Calculated properties

Task: estimate the DFT (r2SCAN) result for olivine-type cadmium orthogermanate.
Answer: enthalpy of formation -1.6 eV/atom